First-principles data

wurtzite AlN with 16.7% Y on the cation sublattice, (0001)-oriented film at -2% biaxial strain, single Al₄₀Y₈N₄₈ special quasirandom structure, monodomain by DFT (LDA) (remark: not checked against measurements) => elastic stiffness coefficient c11 (Voigt notation) 329 GPa, elastic stiffness coefficient c12 (Voigt notation) 161 GPa, elastic stiffness coefficient c13 (Voigt notation) 131 GPa, elastic stiffness coefficient c33 (Voigt notation) 319 GPa, elastic stiffness coefficient c44 (Voigt notation) 80 GPa
Si (space group Fd-3m), ordered alloy with O on 1 of 16 Si sites, neutral Si15O cell of symmetry Imm2, in tension along [111], other stresses relaxed by RPBE (remark: the cell distorts with no load, and only one orientation of that was followed) => true stress at 1% tensile strain 1.36 GPa, true stress at 2.5% tensile strain 3.28 GPa, true stress at 5% tensile strain 6.32 GPa, true stress at 7.5% tensile strain 9.03 GPa, true stress at 10% tensile strain 11.4 GPa, true stress at 12.5% tensile strain 13.2 GPa